Simulation summary

- MoNi (P-6m2, No. 187): r2SCAN+rVV10 DOS within ~0.2 eV of EF 0.915 states/eV per atom, average electron speed at the Fermi level 4.609 10⁵ m/s
- GaMnGe (P4/nmm, No. 129), (100) biaxial strain, ε = +0.5%: PBE DOS within ~0.2 eV of EF 0.575 states/eV per atom, maximum site-projected spin moment 2.007 μB, strain energy per atom 0.116 meV/atom, average in-plane stress (tensile positive) 0.601 GPa [measured: unstrained GaMnGe (Cu2Sb type, P4/nmm): ordered moment = 1.66 μB (for Mn, M(I) site)]